Calculated properties

Task: estimate the optB88-vdW//rev-vdW-DF2 result for the reaction Ru(CH3)Cp(CO)2* + H* → RuCp(CO)2* + CH4* on Ru(0001) precovered with 10.1 H per nm² (1.59 nm² cell) (remark: the same calculation in rev-vdW-DF2 missed its lab check on clean surfaces' barriers; the search may have missed a lower arrangement of the layer).
Answer: ΔE‡ from the separately adsorbed reactants 1.12 eV

Q: What does RPBE//rev-vdW-DF2 give for the surface reaction Al(CH₃)₂* + NiCl₂* ⟶ Al(CH₃)₂Cl* + NiCl* on the Al-terminated Ni₂Al₃(101̄1) slab (remark: the saddle is only one stage's, and another may be higher; DFT didn't follow the whole path)?
A: The ΔE‡ from the separately adsorbed reactants is 0.32 eV.

Q: What does RPBE//rev-vdW-DF2 give for the reaction Rh(MeCp)(chd)* + H* → Rh(chd)* + MeCpH* on Rh(211) precovered with 11.2 H per nm² (1.78 nm² cell, MeCpH: 1-methylcyclopentadiene, chd: 1,3-cyclohexadiene) (remark: an adsorbate's ring lies on the surface, and has nearly left its metal; the barrier may be too low, as DFT didn't follow the whole path; only an estimate, as no saddle converged)?
A: The ΔE‡ from the separately adsorbed reactants is 0.96 eV.

Task: estimate the RPBE//rev-vdW-DF2 result for the step in which adsorbed HfNF₃ and adsorbed H react to give adsorbed HfNF₂ and adsorbed HF on Hf/N-terminated HfN(100) (remark: a much lower path may exist; the saddle is mainly another motion than the bond's breaking; a reactant or product has no intact minimum).
Answer: ΔE‡ from the separately adsorbed reactants 3.08 eV

Q: What does rev-vdW-DF2 give for the reaction SiH4* + I* → SiH3* + HI* on Si-terminated TaSi2(10-12) precovered with 6.5 I per nm² (1.53 nm² cell) (remark: this method missed its lab check on clean surfaces' barriers; the surface itself rearranges; an adsorbed state may be short-lived; the barrier may be far too high, as the path may not begin at the reactant's lowest pose; the search may have missed a lower arrangement of the layer)?
A: The ΔE‡ from the separately adsorbed reactants is 1.43 eV.

Q: What does r²SCAN+rVV10//rev-vdW-DF2 give for the reaction Ir(C2H4)2(Cp)* + O* → Ir(cyclo[CCHCHCHCH])(C2H4)2* + OH* on Ir(111) precovered with 5.0 O per nm² (supercell area of 1.61 nm²) (remark: the same calculation in rev-vdW-DF2 missed its lab check on clean surfaces' barriers; a lower path, on which other bonds change too, may exist)?
A: The ΔE‡ from the separately adsorbed reactants is 0.65 eV.

Task: estimate the RPBE//rev-vdW-DF2 result for AlF_ads + H_ads → Al_ads + HF_ads on aluminum-terminated NiAl(100) (remark: freeing the products takes more than this barrier; a much lower path may exist; probably too high; only an estimate, as no saddle converged; a reactant or product has no intact minimum).
Answer: ΔE‡ from the separately adsorbed reactants 2.37 eV

Task: estimate the rev-vdW-DF2 result for the reaction acac* + H2O2* → Hacac* + OOH* on Ni(111) (Hacac: acetylacetone (enol), acac: acetylacetonate) (remark: this method missed its lab check; only an estimate, as no saddle converged; a reactant or product has no intact minimum).
Answer: ΔE‡ from the separately adsorbed reactants 0.30 eV

Q: What does rev-vdW-DF2 give for the reaction ZrCpCl3* + Al(CH3)2Cl* → ZrCpCl2* + Al(CH3)2Cl2* on Al-terminated D023-ZrAl3(110) (remark: this method missed its lab check; further bonds break past the saddle)?
A: The ΔE‡ from the separately adsorbed reactants is 0.90 eV.

Task: estimate the optB88-vdW//rev-vdW-DF2 result for the reaction MoO2(acac)2* + O* → MoO2(acac)* + CH3C(O)2CHC(CH3)O* on Mo(111) (acac: acetylacetonate) (remark: the same calculation in rev-vdW-DF2 missed its lab check; the saddle is only one stage's, and another may be higher; the barrier may be too low, as DFT didn't follow the whole path; DFT didn't follow the whole path).
Answer: ΔE‡ from the separately adsorbed reactants 1.29 eV

Q: What does optB88-vdW//rev-vdW-DF2 give for the reaction Cu(hfac)(cod)* + O* → Cu(cod)* + CF3C(O)2CHC(CF3)O* on Cu(111) (cod: 1,5-cyclooctadiene, hfac: hexafluoroacetylacetonate) (remark: the same calculation in rev-vdW-DF2 missed its lab check; the saddle is only one stage's, and another may be higher; a lower minimum lies just before the saddle; DFT didn't follow the whole path; the top lies below the separated reactants or products)?
A: The ΔE‡ from the separately adsorbed reactants is -0.09 eV.

Task: estimate the optB88-vdW//rev-vdW-DF2 result for the elementary step Ti(CH₃)Cl₃(ads) + H(ads) → Ti(CH₃)Cl₂(ads) + HCl(ads) on C54-TiSi₂(131) (Si/Ti termination, axes a < b < c) (remark: the same calculation in rev-vdW-DF2 missed its lab check; the path's real top is probably higher; probably too high; only an estimate, as no saddle converged; a reactant or product has no intact minimum).
Answer: ΔE‡ from the separately adsorbed reactants 2.27 eV

Task: estimate the r²SCAN+rVV10//rev-vdW-DF2 result for Al(CH₃CH(CH₂)CH₃)3* + RuCl₂(CO)₃* → Al(CH₃CH(CH₂)CH₃)3Cl* + RuCl(CO)₃* on the Al/Ru-terminated RuAl(110) surface (remark: the same calculation in rev-vdW-DF2 missed its lab check; close to its periodic image, so may depend on the cell's size; a much lower path may exist; only an estimate, as no saddle converged; the slab's lower magnetic state isn't used).
Answer: ΔE‡ from the separately adsorbed reactants 3.60 eV

Q: What does RPBE//rev-vdW-DF2 give for the surface step MoF₅* + Si* → MoF₄* + SiF* on the Si-terminated Mo₃Si(110) surface carrying 8.9 preadsorbed Si per nm² (supercell area of 1.35 nm²) (remark: only an estimate, as no saddle converged)?
A: The ΔE‡ from the separately adsorbed reactants is 0.19 eV.

Q: What does optB88-vdW//rev-vdW-DF2 give for the reaction Ni(CH2CHCH2)(Cp)* + H* → Ni(Cp)* + CH3CHCH2* on Si-terminated NiSi2(111) precovered with 5.2 H per nm² (supercell area of 1.15 nm²) (remark: the same calculation in rev-vdW-DF2 missed its lab check on clean surfaces' barriers; the barrier may be too high, as the path starts above the reactants' lowest state; a lower path, on which other bonds change too, may exist; the path may rise further; only an estimate, as no saddle converged)?
A: The ΔE‡ from the separately adsorbed reactants is 1.80 eV.

Q: What does RPBE//rev-vdW-DF2 give for the reaction Ni(EtCp)* + H* → Ni* + EtCpH* on Ni/Si-terminated NiSi(010) (axes b < a < c) (EtCpH: 1-ethylcyclopentadiene) (remark: the surface itself rearranges; only an estimate, as no saddle converged)?
A: The ΔE‡ from the separately adsorbed reactants is 1.76 eV.